First-principles data

formula, system, method, remark, result
OH_Se in free-standing monolayer 1T-HfSe2, -, r²SCAN+rVV10, such values missed their lab check, transition level above valence band (+1/-1) 0.81 eV; transition level below conduction band (+1/-1) 0.14 eV; transition level relative to the vacuum level (+1/-1) -5.09 eV
polar orthorhombic ZrO2, ruthenium in an interstitial position (Ru(i)), r²SCAN with HSE06 band edges, a lower state may be missing; less sure for a partly filled d or f shell; an unsure finite-size correction; the host's gap may be too narrow, transition level above valence band (+4/+3) 1.13 eV; transition level below conduction band (+4/+3) 4.37 eV